{"formula": "monoclinic Sr3Ca2ZnN3Cl3", "sg": "#8", "xc": "vdW-DF-cx", "SrCaNCl–SrZnNCl mixing energy (R3m endmembers as reference) [meV atom⁻¹]": -39.02}